Q: What does r2SCAN meta-GGA give for tetragonal intermetallic Re2CuAl2 (I4/mmm)?
A: The magnetic moment per atom is 0.00 μ_B/atom.

Task: estimate the DFT (PBE) result for V7B10P2 (P-6m2).
Answer: calculated energy gap 0.00 eV

Q: What does r2SCAN+U give for rhombohedral aluminum vanadium oxide Al3V3O8 (R-3m)?
A: The magnetic moment per atom is 0.00 μ_B/atom.

Q: What does r2SCAN with independent particles and HSE06's gap, at long wavelengths give for monoclinic CuPSe4 (C2/c) (gap: HSE06, wavelength: 589, thickness: 500)?
A: The n(0) (IPA) is 2.73 and the independent-particle birefringence Δn in the long-wavelength limit is 0.726.

Task: estimate the DFT (PBE) result for tetragonal potassium titanium sulfide K4TiS4 (P-421c) (nonmagnetic calculation).
Answer: V/N 30.8 Å3/atom

Task: estimate the r2SCAN meta-GGA result for Li4Ge (P213).
Answer: magnetic moment per atom 0.00 μ_B/atom

Q: What does r2SCAN+rVV10 give for trigonal calcium manganese nitride CaMn2N2 (P-3m1)?
A: The mass density is 4.74 g/cc, the formation energy with respect to competing phases is 18 meV/atom and the cohesive energy Ec is 4.53 eV per atom.

Task: estimate the r2SCAN meta-GGA result for BaB2Se6 (Cmce).
Answer: calculated energy gap 2.05 eV